When ReWS<sub>2</sub>Te<sub>2</sub> in P-6m2, hexagonal is calculated with LDA, the E<sub>form</sub> is -0.4 eV per atom.
When HfSiC<sub>2</sub> in P6<sub>3</sub>mc, hexagonal (-0.8% biaxial strain in the (0001) plane) is calculated with PET-MAD-S 1.6 (machine-learned potential), the volume per atom is 13 Å³ per atom.